[GAM] tetragonal GaNaGeSe₄ in No. 82: atomic volume = 29.7 Å³/atom
[DFT (LDA)] monoclinic Sn₂CdNa₆ in No. 12, under an applied pressure of 6 GPa: atomic volume = 21.6 Å³/atom
[DFT-PBEsol] Zr3Cu in Pm-3m: atomic volume = 19.1 Å³/atom
[DFT-HSE06] trigonal LuCaNaF₆ in No. 143: atomic volume = 12.1 Å³/atom
[SevenNet-0 (machine-learned potential)] IrMo7 in Fm-3m: elastic constant C11 = 166.6 GPa, elastic constant C12 = 227.0 GPa, elastic constant C44 = -13.46 GPa
[MS2] B6As in R-3m: atomic volume = 9.2 Å³/atom
[HSE06+D3] monoclinic C₂H₆Hg in No. 14, under an applied pressure of 2 GPa: computed band gap = 5.24 eV
[DFT-PBEsol] orthorhombic MnSeO₄ (manganese selenate) in No. 63, under biaxial strain of -1.5% in the (001) plane: largest local magnetic moment (spin contribution) = 4.430 μB, E(ε) − E(0) = 2.609 meV atom⁻¹, ⟨σ_∥⟩ (tension positive) = -1.916 GPa [lab value: unstrained MnSeO4 (α, NiSO4 type, Cmcm): ordered moment = 4.76 μB (for Mn, 5 K, neutron diffraction)]
[mBEEF] cubic GdGaO₃ (gadolinium orthogallate) in No. 221: ΔE_f = -2.69 eV atom⁻¹
[DFT-PBEsol] Ag2CrO2 in P-3m1, spins up-up-down: avg. NN distance r_NN = 2.061 angstrom
[DFT-r2SCAN] trigonal MnCd₂O₃ in No. 164: atomic volume = 12.4 Å³/atom
[DFT-PBEsol] Mg4TiSnO8 in P-1, -0.5% biaxial strain in the (001) plane: computed direct gap E_g,dir = 2.599 eV
[DFT-HSE06] monoclinic GaLiNaSbS₄ in No. 10: avg. NN distance at the Ga site (6 neighbors) = 2.504 angstrom
[MS-B86bl] tetragonal SnIn₂Ag₅ in No. 139: density of states within about 0.2 eV of the Fermi energy = 0.316 states/eV per atom
[GAM] Rh5CuGa4 in P4/mmm, on the lattice of Co5CuGa4: density of states within about 0.2 eV of the Fermi energy = 0.280 states/eV per atom
[DFT-HSE06] monoclinic InGeTe₃ in No. 11: computed band gap = 0.00 eV